DFT results

- La4Ge2I3 in P-3m1: linear response in r²SCAN electron-phonon coupling λ 0.25
- Mg8In in I4/mmm: linear response in r²SCAN electron-phonon coupling λ 0.29